Calculations on Ba2ZrTiO6 [Fm-3m] (on the lattice of Pb2ZrTiO6) with r²SCAN yield a mean distance to the nearest neighbour of 2.155 Å and a mean distance from the Ba site to its 12 nearest neighbours of 2.862 Å.

With PBEsol, we obtain for a 2D form of ZrSeTe (ΔL/L_0 = +2% along the in-plane direction orthogonal to a shortest lattice vector, other dimensions clamped) a mean distance to the nearest neighbour of 2.737 Å, a height between the outermost atoms of 3.343 Å, a shortest distance from Te to its first shell of neighbours of 2.900 Å and a longest distance from Te to its first shell of neighbours of 2.907 Å.